Calculated properties

[DFT-r2SCAN] monoclinic HfO2 (space group P21/c), interstitial Ag (remark: this charge state isn't settled): Bader charge of the Ag atom (defect charge -2) = -0.52 e, Bader charge of the Ag atom (defect charge -3) = -0.74 e